compound; case; theory; remark; result
amorphous Zr75Al13Ti12 oxide; -; r²SCAN+rVV10; a learned potential made the glass; "density ρ 5.038 g/cm³; elastic modulus 133.167 GPa; average cation CN 6.144; average bond distance 2.075 Å; E_form -3.561 eV/atom"
amorphous Ni50B40Mo10; -; r2SCAN; "a learned potential made the glass; this method failed its lab check"; κe + κL at 600 K 9.16 W/(m·K)
non-crystalline Al₃NO₃; electrons trapped by the film itself; HSE06; "this method failed its lab check in oxides; a learned potential made the glass; often metastable"; "standard deviation of the (0/-1) charge transition level above the VBM across sites 0.33 eV; standard deviation of the (0/-2) charge transition level above the VBM across sites 0.21 eV"
non-crystalline Bi₁₂.₈Al₇Te₁₆.₈O₆₃.₄; -; r²SCAN+rVV10; a learned potential made the glass; "density ρ 6.279 g/cm³; elastic modulus 47.437 GPa; average cation CN 4.514; average bond distance 2.073 Å; E_form -1.552 eV/atom"